DFT results

Q: What does r2SCAN+rVV10 give for Sb_Se in ordered Mg0.5Zn0.5Se (#115) (ordered alloy) (remark: this charge state isn't settled)?
A: The Bader charge on Sb for defect charge state q = +1 is -0.54 e.